RPBE gives Ba2LaTaO6 (C2/m, no. 12) (biaxial ε∥ = -2%, (001) plane) an electron effective mass of 0.77 electron masses.
PBEsol predicts that YAlO3 (R32, no. 155) has a static dielectric constant of 18.0. Measurements on YAlO3 (phase not stated) find a static permittivity of 16 (77 K, at 10 GHz).
LDA predicts that BaSnHf2O6 (P4/mmm, no. 123) (P = 2 GPa) has a volume of 13.6 Å³ per atom.
PET-OMAD-S (machine-learned potential) gives Si3C2Ge (P3m1, no. 156) a lowest optical phonon at the zone centre (negative if imaginary) of -34.10 cm⁻¹.
r2SCAN gives B2NAs (P-4m2, no. 115) (biaxial ε∥ = -1%, (110) plane) a lattice constant a of 2.984 Å, a lattice constant c of 4.236 Å, a density of 4.867 g/cm³, a mean distance to the nearest neighbour of 1.775 Å, a shortest distance from As to its first shell of neighbours of 1.967 Å and a longest distance from As to its first shell of neighbours of 1.967 Å.
PBE+D3(BJ) gives AlBN2 (R3, no. 146) a volume of 10.8 Å³ per atom.
revPBE+D3(BJ) gives Ga8Te2Se3S3 (P3m1, no. 156) a volume of 24.2 Å³ per atom.
HSE06@PBE gives SnSSe (P3m1) a theoretical smallest direct gap of 1.381 eV.
LAK predicts that CdHg2S3 (P3m1, no. 156) has a volume of 27.3 Å³ per atom.
LDA predicts that InB2N3 (P-6m2, no. 187) has a theoretical band gap of 0.00 eV.
LDA gives In3AlP4 (I-42m, no. 121) (same cell size and shape as In3AlSe4) a density of states within about 0.2 eV of the Fermi level of 0.871 states/eV per atom.
PET-OMat-S (machine-learned potential) predicts that MoFeCuZn (P4mm, no. 99) (remark: without LO-TO splitting) has a highest zone-center phonon of 253 cm⁻¹.